When V₃WO₈ (C2/m) is calculated with DFT (r2SCAN), the mean distance from the W site to its 6 nearest neighbours is 1.918 Å. When ordered Mo₀.₅W₀.₅S₁.₅Se₀.₅ (Pm) is calculated with r²SCAN+D3(BJ), the mean distance from the W site to its 6 nearest neighbours is 2.423 Å. We ran DFT (PBE) on WZrO₄ (P2/c) and found that its mean distance from the W site to its 6 nearest neighbours is 2.021 Å. We ran rev-vdW-DF2 on Sn₂WSe₆ (C2/m) and found that its mean distance from the W site to its 6 nearest neighbours is 2.562 Å.